Computed values

According to PBE, Sn₄La₂NaKO₁₂ (Pmm2) has a mean Na–neighbor distance (12 nearest neighbors) of 3.029 angstrom.